Relaxed structures from a DFT study of Ir(MeCp)(cod) adsorbed on Ir(111) precovered with 3.7 N per nm²

They can include metastable forms and reference structures, such as a clean host or a free molecule. Learned potentials proposed many of the starting structures, and made any amorphous part.

A slab (C14H19Ir151N6), relaxed in rev-vdW-DF2 with the first 100 atoms held:
190
Lattice="13.643 0 0 -6.8215 11.8152 0 0 0 32.5" pbc="T T F"
Ir 1.364 0.788 6
Ir 4.093 0.788 6
Ir 6.821 0.788 6
Ir 9.55 0.788 6
Ir 12.279 0.788 6
Ir 0 3.151 6
Ir 2.729 3.151 6
Ir 5.457 3.151 6
Ir 8.186 3.151 6
Ir 10.914 3.151 6
Ir -1.364 5.514 6
Ir 1.364 5.514 6
Ir 4.093 5.514 6
Ir 6.822 5.514 6
Ir 9.55 5.514 6
Ir -2.729 7.877 6
Ir 0 7.877 6
Ir 2.729 7.877 6
Ir 5.457 7.877 6
Ir 8.186 7.877 6
Ir -4.093 10.24 6
Ir -1.364 10.24 6
Ir 1.364 10.24 6
Ir 4.093 10.24 6
Ir 6.822 10.24 6
Ir 0 0 8.228
Ir 2.729 0 8.228
Ir 5.457 0 8.228
Ir 8.186 0 8.228
Ir 10.914 0 8.228
Ir -1.364 2.363 8.228
Ir 1.364 2.363 8.228
Ir 4.093 2.363 8.228
Ir 6.822 2.363 8.228
Ir 9.55 2.363 8.228
Ir -2.729 4.726 8.228
Ir 0 4.726 8.228
Ir 2.729 4.726 8.228
Ir 5.457 4.726 8.228
Ir 8.186 4.726 8.228
Ir -4.093 7.089 8.228
Ir -1.364 7.089 8.228
Ir 1.364 7.089 8.228
Ir 4.093 7.089 8.228
Ir 6.821 7.089 8.228
Ir -5.457 9.452 8.228
Ir -2.729 9.452 8.228
Ir 0 9.452 8.228
Ir 2.729 9.452 8.228
Ir 5.457 9.452 8.228
Ir 0 1.575 10.456
Ir 2.729 1.575 10.456
Ir 5.457 1.575 10.456
Ir 8.186 1.575 10.456
Ir 10.914 1.575 10.456
Ir -1.364 3.938 10.456
Ir 1.364 3.938 10.456
Ir 4.093 3.938 10.456
Ir 6.822 3.938 10.456
Ir 9.55 3.938 10.456
Ir -2.729 6.301 10.456
Ir 0 6.301 10.456
Ir 2.729 6.301 10.456
Ir 5.457 6.301 10.456
Ir 8.186 6.301 10.456
Ir -4.093 8.665 10.456
Ir -1.364 8.665 10.456
Ir 1.364 8.665 10.456
Ir 4.093 8.665 10.456
Ir 6.821 8.665 10.456
Ir -5.457 11.027 10.456
Ir -2.729 11.027 10.456
Ir 0 11.027 10.456
Ir 2.729 11.027 10.456
Ir 5.457 11.027 10.456
Ir 1.364 0.788 12.684
Ir 4.093 0.788 12.684
Ir 6.821 0.788 12.684
Ir 9.55 0.788 12.684
Ir 12.279 0.788 12.684
Ir 0 3.151 12.684
Ir 2.729 3.151 12.684
Ir 5.457 3.151 12.684
Ir 8.186 3.151 12.684
Ir 10.914 3.151 12.684
Ir -1.364 5.514 12.684
Ir 1.364 5.514 12.684
Ir 4.093 5.514 12.684
Ir 6.822 5.514 12.684
Ir 9.55 5.514 12.684
Ir -2.729 7.877 12.684
Ir 0 7.877 12.684
Ir 2.729 7.877 12.684
Ir 5.457 7.877 12.684
Ir 8.186 7.877 12.684
Ir -4.093 10.24 12.684
Ir -1.364 10.24 12.684
Ir 1.364 10.24 12.684
Ir 4.093 10.24 12.684
Ir 6.822 10.24 12.684
Ir 2.728 0 14.849
Ir 0.002 4.727 14.848
Ir 4.087 7.093 14.838
Ir -0.001 9.453 14.847
Ir 4.093 11.813 14.848
Ir -0.002 0.002 14.907
Ir 1.361 2.363 14.907
Ir 4.091 2.352 14.887
Ir 6.83 2.372 14.883
Ir 9.549 2.361 14.917
Ir 12.276 2.364 14.908
Ir -2.728 4.728 14.916
Ir 2.729 4.734 14.915
Ir 5.457 4.734 14.916
Ir 8.183 4.727 14.851
Ir -1.348 7.086 14.906
Ir 1.362 7.089 14.927
Ir 6.815 7.086 14.916
Ir 9.546 7.08 14.889
Ir 5.451 9.448 14.916
Ir -5.447 9.456 14.893
Ir -2.727 9.46 14.916
Ir 2.728 9.455 14.927
Ir -1.371 11.808 14.913
Ir 1.375 11.803 14.907
Ir 0.002 1.575 17.055
Ir 5.502 1.6 17.078
Ir 8.146 1.56 17.066
Ir 4.094 3.888 17.085
Ir -2.731 6.339 17.068
Ir -0.003 6.305 17.143
Ir 2.706 6.298 17.149
Ir 5.478 6.289 17.141
Ir 8.172 6.351 17.15
Ir -4.089 8.611 17.102
Ir 6.865 8.689 17.091
Ir -5.513 11.002 17.148
Ir -2.717 11.024 17.133
Ir 2.724 11.029 17.143
Ir 2.727 1.643 17.152
Ir 10.909 1.636 17.163
Ir -1.42 3.912 17.164
Ir 1.42 3.917 17.163
Ir 6.764 3.919 17.155
Ir 9.589 3.914 17.157
Ir -1.425 8.639 17.16
Ir 1.36 8.667 17.151
Ir 4.085 8.687 17.151
Ir 5.505 10.991 17.164
Ir -0.012 11.097 17.163
N 2.707 0.018 18.229
N 8.178 4.723 18.247
N 10.933 0.015 18.265
N -0.003 4.703 18.265
N 4.101 7.084 18.266
N -0.031 9.471 18.261
H -3.935 8.114 19.555
H 7.324 8.4 19.776
H 6.27 6.125 19.887
H -2.427 9.885 19.931
H -6.366 11.043 20.202
C -4.276 8.855 20.312
H 8.856 5.214 20.424
C 7.95 8.999 20.462
H -3.72 10.935 20.474
C -3.268 9.947 20.641
H 5.596 4.88 20.944
C 6.027 5.895 20.934
C 7.277 10.253 20.979
H 6.218 10.011 21.168
H 5.253 6.599 21.27
C 8.577 5.581 21.41
C 7.242 5.953 21.796
Ir 8.687 7.746 22.031
H -1.843 9.159 22.068
C -2.731 9.81 22.075
H -4.927 11.492 22.062
C -5.711 10.751 22.28
C 9.443 5.709 22.546
H -2.394 10.793 22.46
H -3.143 5.457 22.58
H -6.461 11.276 22.891
C -3.747 9.192 23.012
C -5.122 9.6 23.093
C 7.294 6.366 23.162
C 8.653 6.24 23.624
H 6.448 6.718 23.747
H -3.31 8.77 23.925
H 8.024 9.419 24.053
H 9.002 6.449 24.633
